Computed values

HSE06 gives the (110) Ba4CaAg surface (P4/mmm) (8.7 Å thin film) an electron work function of 2.33 eV.
r²SCAN+D3(BJ)-ATM predicts that the (110) surface of WIr5Al4 (P4/mmm) (8.2 Å film) has an electron work function of 5.08 eV.